With HSE06, we obtain for an Al dopant on a Si site paired with an Al dopant on a Si site in sinoite (Si2N2O) (charge +1, spin 3/2, about C1 symmetry, nucleus: O with 2 Si at 1.61 to 1.65 Å, 4.16 Å from the atom with the most spin) an isotropic hyperfine interaction with the oxygen-17 nucleus of -3.98 MHz, an anisotropic part b of the ¹⁷O hyperfine interaction (A∥ = a_iso + 2b) of -1.91 MHz, an oxygen-17 quadrupole coupling constant (QCC) of -5.09 MHz, an asymmetry parameter η of 0.28, a net unpaired spin inside the atomic Voronoi polyhedron of 0.029 electrons and a site-projected net spin of s character (PAW sphere) of 0.002 electrons. With r2SCAN, we obtain for an O vacancy with added 2 F near the interface of amorphous Al2O3 on β-Ga2O3(-201) (1.1 Å into the β-Ga2O3 from interface 1) (remark: one site in one model; includes a wider rearrangement of the stack; involves a charge at which the stack's own anions bond to each other; the same calculation in HSE06 missed its lab check) an ε(+2/0) above the β-Ga2O3 valence band maximum of 1.18 eV. Calculations on β-Si3N4(0001) (6.0 NH2 nm⁻², 6.0 NH nm⁻²) covered with 5.3 nm⁻² of adsorbed HF (surface area of 1.50 nm² per cell) with RPBE//r²SCAN+rVV10 yield a vacuum level shift relative to the unmodified surface, referenced to the electrostatic potential deep in the slab of 0.43 eV. With HSE06, we obtain for a Ga dopant on a Hf site paired with a H interstitial in ordered Hf0.5Zr0.5O2 (Pc) (polar orthorhombic phase, Hf and Zr in alternate (001) planes, charge -1, spin 1/2, about C1 symmetry, nucleus: O with 1 Ga at 1.87 Å, 1 Hf at 2.08 Å and 1 Zr at 2.13 Å, 1.87 Å from the atom with the most spin) (remark: this charge is never the stable one) a Np↑ − Np↓ in the atom's PAW sphere of 0.043 electrons. With HSE06 on r²SCAN geometries, we obtain for an In atom (neighbours O at 2.03, 2.11, 2.13, 2.18 and 2.19 Å; nearest metal Ga at 3.18 Å; 2.44 Å from the defect) at an O vacancy (charge +2; the missing O was bonded to 2 In and 2 Ga; nearest metals Ga at 2.3 Å, In at 2.4 Å, Ga at 2.4 Å, In at 2.4 Å and Ga at 3.3 Å) in amorphous ternary oxide containing indium and gallium in a mole ratio of 1 to 2 (remark: such values missed their lab check, which had only other elements; a learned potential made the glass) a ¹¹⁵In NMR quadrupolar coupling parameter C_Q of 305 MHz and an electric field gradient asymmetry parameter of 0.77. Calculations on a surface Pt atom (bonded to 9 Pt, and to C of the adsorbate; 0.2 Å above the adsorbate-free surface's top heavy atom; one of 2 alike) beside intact adsorbed aniline on clean Pt(111) (surface coverage 0.94 nm⁻²) with PBEsol ΔSCF on r²SCAN+rVV10 geometries (remark: its lab check passed, but had no case like this) yield a BE(Pt 4f7/2) relative to the Fermi edge with single-line experimental calibration of 71.24 eV and a Pt 4f7/2 BE shift from the substrate signal of 0.18 eV. With ωB97M-V//ωB97X-D3(BJ), we obtain for the gas-phase ion-pair formation e⁻ + SiH3(NMe2) → SiH3⁻ + NMe2⁺ (rearranged) + e⁻ (remark: not checked against measurements) a thermochemical onset at 0 K of 8.14 eV. With r²SCAN-D4/SMD//B3LYP-D4, we obtain for Ti-O bond scission in Ti(OSiH3)2(OH)-OSiH3 (Ti silicate cluster model) by aqueous HF in the presence of H3O⁺ (explicit solvation by 3 extra waters, 1 molar etchant in preassociated form, bond from metal to entering group formed first) (remark: this method missed its lab check; includes the metal's uptake of water; the metal may hold too few waters; forms with a further bridge, which can be much lower, were left out) a free energy of the pre-reaction complex with respect to the isolated reactants at 25 °C of -4.2 kJ mol⁻¹, a ΔG_TS1 referenced to the separate reactants (Ti–F bond making and H transfer, T = 25 °C) of 13.6 kJ mol⁻¹, a Gibbs energy change at 25 °C from the separated reactants to the first intermediate (bond uncleaved, metal bearing a new group other than water) of -18.8 kJ mol⁻¹, a G(INT2) − G(separated reactants) at 25 °C (bond intact, new non-aqua ligand on the metal) of -23.5 kJ mol⁻¹, a G(TS3, Ti-O breaking) − ΣG(isolated reactants) at 25 °C of 7.9 kJ mol⁻¹ and a relative Gibbs energy of the post-reaction complex (25 °C, separated reactants as zero) of -24.3 kJ mol⁻¹. With rev-vdW-DF2, we obtain for the step Mo((CH3)3CN)2(N(CH3)2)2* ⟶ Mo(CH3C(CH2)(CH3)N)((CH3)3CN)(N(CH3)2)2* + H* over Mo(110) bearing 4.6 × 10¹⁴ CO cm⁻² (in-plane cell area 1.75 nm²) (remark: this method missed its lab check on clean surfaces' barriers; any barrier to entering the layer is left out) an energy of the activated complex relative to the reactant in the gas phase of -4.00 eV. With B2GP-PLYP-D3(BJ)//ωB97X-D3(BJ), we obtain for cleavage of the W(CO)5–O(THF) dative bond in gas-phase W(CO)5(thf), giving W(CO)5 + THF (thf: tetrahydrofuran) (remark: not checked against measurements) a D_0 of 1.44 eV. With r2SCAN, we obtain for the Mo_Ru + N_i defect complex in Ru (P6_3/mmc) (96 atoms in the defect-free supercell) (remark: not checked against measurements; only an order of magnitude, with no vibrational entropy) a common logarithm of the equilibrium pair formation constant at 100 °C (pairs over the product of unbound solutes, each normalised per host atom, at infinite dilution) of 6.5 and a common logarithm of the equilibrium pair formation constant at 400 °C (pairs over the product of unbound solutes, each normalised per host atom, at infinite dilution) of 3.9. Calculations on the etch step (*Ge)2(*GeH)Ge(SH) + HF(g) + HF(g) → (*Ge)(*GeH)GeF(SH) + *GeH + HF(g) (HF breaking the Ge-Ge back bond, with a second HF as the proton's relay) on Ge(100)-(2×1), with one SH and one H on each dimer, and every SH on the same side of the row (at a site where one Ge atom starts bonded to S at 2.26, Ge at 2.45, Ge at 2.46, Ge at 2.50 Å, 1.28 nm² cell) with HSE06-D3(BJ)//r²SCAN+rVV10 (remark: not checked against measurements; a better way to the gas may need less) yield a desorption energy (E_des) of the gas-phase product of 0.43 eV. With r²SCAN+rVV10//rev-vdW-DF2, we obtain for the reaction Cu(hfac)(vtms)(g) + 3/2 (CH3)3CNH2(g) → Cu(s) + 1/2 Hhfac(g) + vtms(g) + 3/2 CH3C(CH2)CH3(g) + 3/2 HCN(g) + CO(g) + 3 HF(g) (Hhfac: hexafluoroacetylacetone (enol), hfac: hexafluoroacetylacetonate, vtms: vinyltrimethylsilane, SiC5H12) (remark: this method missed its lab check, putting depositions too far uphill) a ΔE_rxn (electronic) of 4.33 eV, a reaction free energy ΔG(T = 200 °C, pi = 1 bar for each gas) of -0.81 eV, a reaction free energy ΔG(T = 300 °C, pi = 1 bar for each gas) of -1.77 eV and a reaction free energy ΔG(T = 400 °C, pi = 1 bar for each gas) of -2.73 eV. With r2SCAN, we obtain for an O atom (bonded to 3 In and 1 Zn; 3.86 Å from the defect) at an O vacancy with one H 3.5 Å away (charge -1; as H on metal; the missing O was bonded to 1 In and 3 Zn; the metals nearest to the vacant site are In at 1.6 Å, Zn at 1.9 Å, Zn at 2.6 Å, Zn at 2.6 Å and Zn at 3.0 Å) in amorphous ternary oxide containing indium and zinc in a mole ratio of 1 to 5 (remark: not checked against measurements; a learned potential made the glass; metals trap two of the electrons, and in HSE06 such forms are almost never as stable as charge +1; includes a lasting rearrangement of the glass; without the cell's charged background, about 0.2 eV higher per unit of positive charge; with the core hole its sign may differ) an O 1s BE shift (initial state only) vs. mean O BE of the defect-free film of -0.08 eV and an initial-state oxygen 1s core-electron binding energy minus that of the same atom without the defect of -0.19 eV. With HSE06 ΔSCF on r²SCAN+rVV10 geometries, we obtain for a surface O atom (bonded to H and Si, and to Ni of the adsorbate; donating an H bond to O; 0.1 Å below the adsorbate-free surface's top heavy atom) beside the adsorbed product of the step O-Ni(acac)* + N2H4 → O-Ni(NHNH2)* + Hacac (earlier: Ni(acac)2 binds at O-H and loses acac as Hacac) on α-cristobalite SiO2(101) with 4.9 single silanols per nm² (coverage 0.61 per nm²) (remark: its lab check passed, but had no case like this; the product may have lower forms) an O 1s core ionization energy (relative to the vacuum level of the surface with no adsorbate, calibrated using one experimental peak) of 539.54 eV and an O 1s BE shift from the substrate signal of 1.58 eV. With PBE0-D3(BJ)//ωB97X-D3(BJ), we obtain for the gas-phase dissociation La(SiMe3)Cl2 → La(SiMe3)Cl + Cl (remark: not checked against measurements) a D_0 of 5.39 eV. Calculations on an Os dopant on a Ga site in beta-Ga2O3 (charge +2, spin 3/2, on the Ga site with 6 O at a mean 2.00 Å, about Cs symmetry, nucleus: Ga with 6 O at 1.90 to 2.19 Å, 3.14 Å from the atom with the most spin, mean of 2 alike) with HSE06 (remark: the isotropic part lacks core polarization) yield a smallest-magnitude principal value of the ⁶⁹Ga hyperfine tensor of 27.1 MHz, a ⁶⁹Ga principal hyperfine coupling constant (second largest in magnitude) of 27.4 MHz and a largest-magnitude principal value of the ⁶⁹Ga hyperfine tensor of 32.2 MHz. Calculations on a Ni interstitial in monoclinic HfO2 (overall spin moment 1 μB when the defect charge is -1, 0 μB when it is -2) with HSE06 (remark: one charge is never the lowest (negative U); a lower electronic state was found; one vibration describes it poorly; the host also self-traps holes; such values missed their lab check) yield a luminescence band width at 0 K for capture of a hole by the defect with charge -2 of 0.44 eV. With r2SCAN, we obtain for substitutional Mn on the Al site at the Σ7(321)[-111] symmetric tilt grain boundary in CsCl-type NiAl (GB solute coverage = 1.09 atoms nm⁻²) a minimum Mn-Ni distance of 2.50 angstrom, a minimum Mn-Al distance of 2.68 angstrom, a Q_Bader of solute Mn of 0.64 e, a GB expansion along the plane normal, referenced to the clean GB of 0.01 angstrom and a local magnetic moment on the Mn solute of 3.84 μB. Calculations on the reaction Ir(CH2CHCHCH2)(Cp)* → Ir(cyclo[CCHCHCHCH])(CH2CHCHCH2)* + H* on Ir(211) with rev-vdW-DF2 (remark: this method missed its lab check) yield an activation energy (Ea) relative to the adsorbed reactant state of 0.31 eV and an energy of the activated complex relative to the reactant in the gas phase of -4.16 eV. With HSE06 on r²SCAN geometries, we obtain for a Ga atom (with a share of the trapped electrons; neighbours O at 1.82 and 1.89 Å; nearest metal Ga at 2.43 Å; 1.2 Å from the defect) at an O vacancy (charge 0; the missing O was bonded to 2 Ga and 1 Zn; nearest metals Ga at 1.2 Å, Ga at 1.7 Å, Zn at 2.7 Å, Ga at 3.1 Å and Zn at 3.3 Å) in amorphous ternary oxide containing gallium and zinc in a mole ratio of 1 to 1 (remark: such values missed their lab check; a learned potential made the glass) a ⁷¹Ga quadrupole coupling C_Q (eQV_zz/h) of 55.8 MHz and an electric field gradient asymmetry parameter of 0.71. With r2SCAN, we obtain for InAs:Sn (F-43m, [Sn] = 1.1×10²¹ cm⁻³, 6.25% of the As sublattice) (periodically repeated neutral impurity, at the pure host's r2SCAN+rVV10 lattice constants, SOC not included) (remark: the same calculation in HSE06 missed its lab check) a Moss–Burstein shift from rigid-band doping of the pure host to the same hole concentration of 0.555 eV, a hole optical mass from rigid-band filling of the pure host to the same carrier concentration of 0.499 m0 and an unscreened Drude plasma frequency of the pure host with equivalent rigid-band hole doping of 1.75 eV. With r2SCAN, we obtain for F on O's site in amorphous Ga-Zn oxide (Ga:Zn = 1:2) (at an O site originally bonded to Zn at 1.96 Å, Zn at 1.97 Å, Zn at 1.99 Å, Zn at 2.00 Å) (remark: a learned potential made the glass; not checked against measurements; one site in one model) a Fermi level, counted upwards from the conduction band minimum, at which the ion takes two electrons and parts into a neutral O vacancy and a distant ion (charge +1) of 0.53 eV. Calculations on Ge on Ti's site in amorphous TiSi (mean over sites) with PBEsol on r²SCAN geometries (remark: not checked against measurements; a learned potential made the glass; some hops differ from the host atom's; only 2 sites gave a value; sites were chosen for an easy hop of the host's atom) yield a vacancy-mechanism activation energy referenced to Ti self-diffusion, ΔEm − Eb with Eb positive for attraction of -0.16 eV. Calculations on a B dopant on a Ga site paired with a Mn dopant on a Ga site in α-GaN (charge -1, spin 5/2, about C1 symmetry, nucleus: Mn with 4 N at 2.07 to 2.12 Å, part of the defect and with the most spin) with HSE06 (remark: transition-metal guests' couplings missed their lab check; the orbital term is left out, and may be large) yield a ⁵⁵Mn A-tensor principal component (smallest in magnitude) of -105 MHz, a ⁵⁵Mn principal hyperfine coupling constant of intermediate magnitude of -106 MHz, a strongest principal component of the manganese-55 hyperfine interaction of -107 MHz and a core-polarisation part of the ⁵⁵Mn Fermi contact term of -225 MHz. Calculations on the reaction MoH2Cp2* → MoHCp2* + H* on Si-terminated tetragonal MoSi2(112) precovered with 4.8 I per nm² (in-plane cell area 1.65 nm²) with harmonic transition-state theory on r²SCAN+rVV10//rev-vdW-DF2 (remark: the same calculation in rev-vdW-DF2 missed its lab check on clean surfaces' barriers; the surface itself rearranges; the layer rearranges into a higher form than its reference, and a lower one may exist; any barrier to entering the layer is left out; may be too fast, as any rise to the separated fragments isn't counted) yield a decadic logarithm of the reactive sticking coefficient at 300 °C in the absence of blocking by the layer of -1.3. With HSE06, we obtain for a Hf dopant on an In site paired with a Mg dopant on an In site in bixbyite In2O3 (charge +1, spin 1/2, on the In site with 6 O at a mean 2.18 Å and the In site with 6 O at a mean 2.19 Å, about C1 symmetry, nucleus: In with 5 O at 2.09 to 2.19 Å, 2.58 Å from the atom with the most spin) (remark: the isotropic part lacks core polarization) a principal ¹¹⁵In hyperfine coupling constant of smallest magnitude of -212 MHz, an intermediate-magnitude principal value of the ¹¹⁵In hyperfine tensor of -216 MHz and an A(¹¹⁵In) principal value (largest in magnitude) of -218 MHz. With rev-vdW-DF2, we obtain for atomic Cl adsorbed on Ni/Si-terminated NiSi(111) precovered with 1.7 CH2CHCH2 per nm² (1.16 nm² cell) a minimum adsorbate–surface Cl–Si distance of 2.12 angstrom. Calculations on the reaction C2H5* + H* → C2H6(g) (recombinative desorption) at two neighbouring top atoms (In-C2H5 and In-H) on H-terminated InN(0001) apart from the reaction site (θ_H = 0.75 ML, cell area 1.30 nm²) with rev-vdW-DF2//r²SCAN+rVV10 (remark: r2SCAN+rVV10 missed its lab check on barriers) yield a reaction barrier of 1.58 eV. Calculations on the band of the O-H stretch of OH bonded to Hf and two Zr (one mode per cell) at the reacting site before the step O-HfCl3* + H2O → O-HfCl2(OH)* + HCl (earlier: HfCl4 binds at O-H and loses Cl as HCl) on hydroxylated monoclinic ZrO2(-111), with 4.5 bridging OH per nm² (1.3 nm² cell) with r²SCAN+rVV10 (remark: not checked against measurements) yield an infrared intensity I⊥ (per cell, field perpendicular to the surface plane) of 9.7 km/mol. Calculations on an O atom (bonded to 4 In at 2.08 to 2.24 Å) in amorphous ternary oxide containing indium and gallium in a mole ratio of 2 to 1 (melt-quench model no. 3, without defects) with LAK on r²SCAN geometries (remark: such values missed their lab check; a learned potential made the glass) yield an oxygen-17 quadrupolar coupling C_Q of 2.20 MHz. With G0W0@ωB97X-D3(BJ)//ωB97X-D3(BJ), we obtain for gaseous SnHMe (name: hydrido(methyl)tin) (remark: not checked against measurements) a binding energy of the occupied level numbered 2 from the HOMO, degenerate sets counted once of 10.3 eV, a binding energy of the occupied level numbered 3 from the HOMO, degenerate sets counted once of 14.0 eV, a binding energy of the occupied level numbered 4 from the HOMO, degenerate sets counted once of 15.1 eV and a binding energy of the occupied level numbered 5 from the HOMO, degenerate sets counted once of 22.0 eV.